Computed values

r2SCAN gives BaMg2Pt2 [I4/mmm] a states at the Fermi level of 0.35 per eV per atom. r2SCAN+U gives Co10Ge3O16 [R-3m] a magnetisation of 0.47 T. r2SCAN predicts that Sc6AgIn5 [Cmmm] has a bulk modulus of 74 GPa. r2SCAN gives Cu4NiSi2S7 [P1] a bulk over shear modulus of 2.26, a longitudinal sound speed of 5.89 km/s, a transverse sound speed of 3.11 km/s, a mean sound speed of 3.48 km/s, a Debye temperature of 400 K and a minimum lattice thermal conductivity of 1.0 W/(m K). r2SCAN gives TiRhIrAl [F-43m] a magnetic moment of 0.21 μB per atom. r2SCAN gives Mg6RhIr [Pmm2] a resistivity times mean free path along worst axis of 18.3 ×10⁻¹⁶ Ω m². r2SCAN gives Mg2Co5SiB2 [P4/mbm] a unscreened plasma energy of free electrons of 2.86 eV, a least unscreened plasma energy over polarisations of 2.44 eV, a lowest plasmon of 20.94 eV, a sunlight absorbed by an opaque piece of 48 %, a daylight through a 10 nm film of 29 % and a width of hyperbolic range of 0.00 eV. HSE06 predicts that C21H16O2S [P1] has a theoretical least direct gap of 4.01 eV and a theoretical band gap with spin-orbit coupling of 4.01 eV.